First-principles data

r²SCAN+rVV10 gives the (211) surface of Cu2BeSiTe4 (space group I-42m) a surface energy of 0.55 J/m2.

DD-r²SCANH with spin-orbit coupling gives RbGe3As3 (space group Pnma) an excess of the least direct gap over the band gap by DD-r2SCANH of 0.04 eV.

HSE06 predicts that GaLaSe2 (space group Pm) has a calculated band gap of 0.95 eV.

HSE06 predicts that Br2ORb4 (space group P-62m) has a calculated band gap of 2.45 eV.

r2SCAN predicts that the (110) surface of B2CoIr5Sc2 (space group P4/mbm) has a work function of 4.28 eV.

r2SCAN gives Al7B16Bi8CuO48 (space group P1) a shear modulus of 20 GPa and a Young's modulus of 48 GPa.

r²SCAN+rVV10 predicts that HoBiS3 (space group R3c) has a density of 6.04 g/cm³ and an energy above competing phases of 45 meV/atom.

r2SCAN gives the (100) surface of Ba2Ir3O8 (space group C2/m) an ionization energy of 1.64 eV.